- Sc5In2Te2 (space group Cmce), (001) face, terminated by 2 Sc over In: r2SCAN work function φ 3.13 eV
- monoclinic nickel diphosphide (space group C2/c), (001) face, terminated by P over Ni: r2SCAN work function φ 5.19 eV
- Ba6Ga5O (space group R-3c), (10-11) surface, ending in half a plane of O over Ga: r2SCAN work function φ 2.76 eV
- PrCuIn (space group P-62m), (11-21) face, terminated by a half layer of CuIn over Pr: r2SCAN work function φ 3.57 eV